DFT results

Crystal  Space group  Theory  Result  experiment
Sc$_{2}$CCl  P6$_{3}$/mmc  r2SCAN meta-GGA  average volume per atom 16 Å^3/atom  -
MgZn2N2  P-3m1  r2SCAN meta-GGA  average volume per atom 11 Å^3/atom  -
copper(I) iodide  Cmcm  HSE06 hybrid DFT  computed electronic band gap 3.0 eV  CuI (F-43m): band gap 2.94 eV (300 K, direct)
LiYZn2  Fm-3m  r2SCAN meta-GGA  average volume per atom 19 Å^3/atom  -